Calculated properties

We ran r2SCAN+rVV10 on tetragonal MgCdZn$_2$Te$_4$ in I$\bar{4}$2m, #121 and found that its modulus of rigidity is 18 GPa and its Young's modulus is 47 GPa.
When SmCu2Al in P63/mmc, #194 is calculated with DFT-r2SCAN, the modulus of rigidity is 29 GPa and the Young's modulus is 77 GPa.